Calculated properties

Crystal & Space group & Case & Functional & Result \\
\hline
monoclinic In2BP2As & Cm & - & HSE12s & theoretical bandgap 0.65 eV \\
hexagonal LuCuSi & P6_3/mmc & La_Lu center, 1 out of 8 & SOGGA & electronic DOS in a window of about ±0.4 eV centered on the Fermi energy 0.418 states/eV per atom \\